Simulation summary

According to DFT-r2SCAN, Sr3SnSe4 (Pmn21) has a computed min. direct gap of 1.13 eV.

At the DFT-r2SCAN level, HgPdV2S4 (C2/m) shows a ΔE<sub>f</sub> of -0.77 eV/atom.